compound; space group; theory; lowest optical phonon at the zone centre (negative if imaginary) [cm⁻¹]
Cd3FeCu2O6; C2/m; DFT-PBEsol; -154.8
Ag4PdSr; P-6m2; PET-OMat-S (machine-learned potential); 55.52
As2HfNi2; P-3m1; PET-OMat-S (machine-learned potential); 91.82
CSc2Se; P63/mmc; PET-OMAD-S (machine-learned potential); 107.8